formula	space group	system	functional	remark	substitutional energy [eV]
1T-HfS2	P-3m1	Br substituting for S, under -3% of biaxial strain in the (0001) plane, 1 in 18	PBE+D3(BJ)	-	0.15
CoNiAl2	P4/mmm	Ru substituting for Co, 1 in 8	DFT (PBEsol)	-	-0.20
Sc2GaAlO6	R3	Pb substituting for Al, 1 in 4	DFT (PBE)	doubtful: it includes the strain energy of another functional's geometry	7.02
cobalt chromite (CoCr2O4)	I4_1/amd	Sb-for-Co substitution, 1 in 4	DFT (PBEsol)	-	1.70
As2In3N	P3m1	S-for-N substitution, 1 in 4	PBE+D3	doubtful: it includes the strain energy of another functional's geometry	-2.92
PdSnTh	F-43m	Zr-for-Th substitution, 1 in 8	PET-MAD-S 1.6 (machine-learned potential)	-	0.95
Ti9WGe6	Amm2	Sb substituting for Ge (site 2 of 4), 1 in 12	DFT (PBE)	-	0.95
SnSSe	P3m1	P substituting for S (site 2 of 2), 1 in 8	PBEsol+D3(BJ)	doubtful: it includes the strain energy of another functional's geometry	1.80
Ga2InN3	P3m1	Mg-for-In substitution (site 1 of 2), 1 in 6	MACE-MPA-0 (machine-learned potential)	-	-1.39
MgO6PbSn2	R3	N-for-O substitution (3-fold site), 1 in 18	SevenNet-l3i5 (machine-learned potential)	-	3.78
Bi3N8V3	Pm	Ge-for-Bi substitution (site 1 of 3), 1 in 6	DFT-LDA	-	-1.38
GeSb2Te4	R-3m	Au substituting for Ge, 1 in 4	DFT (PBEsol)	doubtful	-0.17